Computed values

DFT (r2SCAN) gives hexagonal tantalum niobium carbide (TaNbC₂) in P6̄m2 (at p = 20 GPa) an electronic DOS in a window of about ±0.2 eV centered on the Fermi energy of 0.395 states/eV per atom and a mean magnitude of the group velocity on the Fermi surface of 6.591 10⁵ m/s.
DFT (PBEsol) gives BiRuO3 in R3c an electronic DOS in a window of about ±0.2 eV centered on the Fermi energy of 0.688 states/eV per atom.
DFT (PBE) predicts that tetragonal intermetallic Ru₂CrAg₂ in I4/mmm (at p = 7.5 GPa) has an electronic DOS in a window of about ±0.2 eV centered on the Fermi energy of 0.997 states/eV per atom.
DFT (PBE) predicts that a freestanding sheet of tantalum sulfide (TaS₂) (biaxially strained in plane by +4%) has an electronic DOS in a window of about ±0.2 eV centered on the Fermi energy of 0.856 states/eV per atom, a strain energy of 47.07 meV per atom and an average in-plane stress σ_2D (+ tensile, − compressive) of 5.384 N/m.
DFT (PBEsol) predicts that rhombohedral intermetallic CuCo in R3̄m has an electronic DOS in a window of about ±0.2 eV centered on the Fermi energy of 1.006 states/eV per atom, a mean magnitude of the group velocity on the Fermi surface of 3.333 10⁵ m/s, a DOS spin polarization near E_F of -65.57 % and a largest on-site spin moment of 1.515 μB.
DFT (PBE) gives hexagonal platinum silicide (Pt₂Si) in P6₃/mmc (at p = 6 GPa) an electronic DOS in a window of about ±0.2 eV centered on the Fermi energy of 0.420 states/eV per atom.
PBE+SOC gives TiNbC2 in P4/mmm (+1.5% biaxial strain in the (001) plane) an electronic DOS in a window of about ±0.2 eV centered on the Fermi energy of 0.331 states/eV per atom and a mean magnitude of the group velocity on the Fermi surface of 6.314 10⁵ m/s.
DFT (PBE) predicts that monoclinic intermetallic AlWMo₂ in P2/m (biaxial ε_∥ = -1.6%, (100) plane) has an electronic DOS in a window of about ±0.2 eV centered on the Fermi energy of 0.708 states/eV per atom and a mean magnitude of the group velocity on the Fermi surface of 4.058 10⁵ m/s.
DFT (r2SCAN) gives trigonal hafnium tungsten nitride (HfWN₂) in P3m1 an electronic DOS in a window of about ±0.2 eV centered on the Fermi energy of 0.233 states/eV per atom and a mean magnitude of the group velocity on the Fermi surface of 2.134 10⁵ m/s.
DFT-LDA gives tetragonal iron sulfide (FeS) in P4/nmm (biaxial ε_∥ = +1.6%, (001) plane) an electronic DOS in a window of about ±0.2 eV centered on the Fermi energy of 0.548 states/eV per atom, a mean magnitude of the group velocity on the Fermi surface of 2.901 10⁵ m/s, a strain energy of 5.428 meV per atom and a half-trace of the in-plane stress tensor (compression negative) of 3.617 GPa.
r2SCAN+rVV10 predicts that tetragonal intermetallic LaAuAl₃ in I4mm (at p = 6 GPa) has an electronic DOS in a window of about ±0.2 eV centered on the Fermi energy of 0.227 states/eV per atom.
DFT (PBEsol) predicts that hexagonal intermetallic MoRu in P6̄m2 (uniaxially strained by +2% along [112̄0]) has an electronic DOS in a window of about ±0.2 eV centered on the Fermi energy of 0.932 states/eV per atom, a mean magnitude of the group velocity on the Fermi surface of 4.909 10⁵ m/s, a strain energy of 4.929 meV per atom and a uniaxial stress (tension positive) of 5.334 GPa.
vdW-DF-cx gives orthorhombic intermetallic FePtPdNi in Pmmm an electronic DOS in a window of about ±0.2 eV centered on the Fermi energy of 0.864 states/eV per atom, a mean magnitude of the group velocity on the Fermi surface of 3.126 10⁵ m/s, a DOS spin polarization near E_F of -55.28 % and a largest on-site spin moment of 3.107 μB.
r2SCAN+D3(BJ)-ATM predicts that WNbS2Se2 in P3m1 has an electronic DOS in a window of about ±0.2 eV centered on the Fermi energy of 0.444 states/eV per atom.
DFT-LDA gives trigonal PtMoSe₃Te in P3m1 an electronic DOS in a window of about ±0.2 eV centered on the Fermi energy of 0.581 states/eV per atom.
optB88-vdW gives PtSi in P4/nmm an electronic DOS in a window of about ±0.2 eV centered on the Fermi energy of 0.182 states/eV per atom, a mean magnitude of the group velocity on the Fermi surface of 7.271 10⁵ m/s, a VRH shear modulus G of 67.86 GPa, a modulus of elasticity (Hill average) of 178.4 GPa, a Hill-averaged Poisson ratio of 0.315 and a longitudinal wave velocity of the polycrystalline aggregate of 4.540 km s⁻¹.
r2SCAN+rVV10 gives trigonal titanium sulfide (TiS₂) in P3̄m1 (+3% equibiaxial strain in (0001), other strain components zero) (remark: doubtful) an electronic DOS in a window of about ±0.2 eV centered on the Fermi energy of 0.068 states/eV per atom.
revTPSS gives orthorhombic niobium molybdenum arsenide (NbMoAs₂) in Pmm2 (biaxial ε_∥ = +3%, (010) plane) an electronic DOS in a window of about ±0.2 eV centered on the Fermi energy of 0.456 states/eV per atom and a mean magnitude of the group velocity on the Fermi surface of 3.440 10⁵ m/s.
DFT-LDA predicts that tetragonal intermetallic BaHfZn₂ in P4/mmm (uniaxially strained by +1% along [110]) has an electronic DOS in a window of about ±0.2 eV centered on the Fermi energy of 0.667 states/eV per atom and a mean magnitude of the group velocity on the Fermi surface of 3.967 10⁵ m/s.
RPBE predicts that VWCP in R3m has an electronic DOS in a window of about ±0.2 eV centered on the Fermi energy of 0.525 states/eV per atom and a mean magnitude of the group velocity on the Fermi surface of 3.415 10⁵ m/s.
DFT (r2SCAN) gives NbNiAl2 in I-4m2 (-1.5% biaxial strain in the (001) plane) an electronic DOS in a window of about ±0.2 eV centered on the Fermi energy of 0.808 states/eV per atom, a strain energy of 4.667 meV per atom and a half-trace of the in-plane stress tensor (compression negative) of -3.379 GPa.
DFT (PBEsol) gives hexagonal intermetallic NbGa₂ in P6/mmm an electronic DOS in a window of about ±0.2 eV centered on the Fermi energy of 0.508 states/eV per atom, a mean magnitude of the group velocity on the Fermi surface of 4.549 10⁵ m/s, a ħω_p (directional average) of 4.902 eV, an in-plane Drude plasma frequency of 4.494 eV, an intraband plasma frequency ω_p (E ∥ c) of 5.629 eV and a direction-averaged ρλ of 12.12 10⁻¹⁶ Ω m².
DFT (PBEsol) gives orthorhombic ScNbSiGe in Pmc2₁ (in the ScVSiGe lattice) an electronic DOS in a window of about ±0.2 eV centered on the Fermi energy of 0.227 states/eV per atom.
rev-vdW-DF2 gives cubic intermetallic Li₂AuSn in F4̄3m (biaxial ε_∥ = +2.4%, (111) plane) an electronic DOS in a window of about ±0.2 eV centered on the Fermi energy of 0.265 states/eV per atom, a mean magnitude of the group velocity on the Fermi surface of 10.14 10⁵ m/s, a strain energy of 8.228 meV per atom and a half-trace of the in-plane stress tensor (compression negative) of 2.971 GPa.